Zn2FeAl3O8 in R-3m by hybrid DFT (HSE06) => calculated smallest valence-to-conduction band separation at the same k-point 3.78 eV
Na2CaCeTe4 in P2/m by hybrid DFT (HSE06) => calculated smallest valence-to-conduction band separation at the same k-point 1.46 eV, calculated E_gap with SO coupling 0.90 eV, calculated direct gap E_g,dir with spin-orbit coupling included 1.24 eV
C10H9Cl2N3Zn in P-1 by hybrid DFT (HSE06) => calculated smallest valence-to-conduction band separation at the same k-point 3.93 eV, calculated E_gap with SO coupling 3.89 eV
Ag1 In1 Te4 Zn2 in I-42m by hybrid DFT (HSE06) => calculated smallest valence-to-conduction band separation at the same k-point 1.53 eV, calculated E_gap with SO coupling 1.25 eV, calculated direct gap E_g,dir with spin-orbit coupling included 1.25 eV
Mn3 O6 W1 in R-3 by hybrid DFT (HSE06) => calculated smallest valence-to-conduction band separation at the same k-point 2.86 eV, calculated E_gap with SO coupling 2.63 eV
As1 Ce1 Cu1 H1 in P-3m1 by hybrid DFT (HSE06) => calculated smallest valence-to-conduction band separation at the same k-point 0.36 eV
Cl6 Na1 Os1 in R-3 by hybrid DFT (HSE06) => calculated smallest valence-to-conduction band separation at the same k-point 2.12 eV
Er1 Rb2 Se4 Tm1 in P2/m by hybrid DFT (HSE06) (remark: 4f levels left out) => calculated smallest valence-to-conduction band separation at the same k-point 2.74 eV
La2 S6 Sc1 Ti1 in P21/c by hybrid DFT (HSE06) => calculated smallest valence-to-conduction band separation at the same k-point 1.94 eV
Ag1 O8 Pd1 S2 in P-1 by hybrid DFT (HSE06) => calculated smallest valence-to-conduction band separation at the same k-point 2.28 eV
C4H16Cl2N2O10 in P21/c by hybrid DFT (HSE06) => calculated smallest valence-to-conduction band separation at the same k-point 7.86 eV, calculated E_gap with SO coupling 7.86 eV
WMo2Te4Se2 in P3m1 by hybrid DFT (HSE06) => calculated smallest valence-to-conduction band separation at the same k-point 0.87 eV, calculated E_gap with SO coupling 0.71 eV, calculated direct gap E_g,dir with spin-orbit coupling included 0.71 eV
Ag8 Ba2 Se7 in Pmn21 by DFT (r2SCAN) => calculated smallest valence-to-conduction band separation at the same k-point 1.14 eV
K2S in Fm-3m by GW (G₀W₀@r²SCAN) => calculated smallest valence-to-conduction band separation at the same k-point 4.53 eV, quasiparticle weight at the valence band maximum 0.76, quasiparticle renormalization factor Z at the CBM 0.84
RbKAu2S2 in Amm2 by hybrid DFT (HSE06) => calculated smallest valence-to-conduction band separation at the same k-point 3.18 eV, calculated E_gap with SO coupling 2.76 eV, calculated direct gap E_g,dir with spin-orbit coupling included 3.03 eV
As3 Eu3 O1 Ta1 in Pnma by hybrid DFT (HSE06) => calculated smallest valence-to-conduction band separation at the same k-point 0.62 eV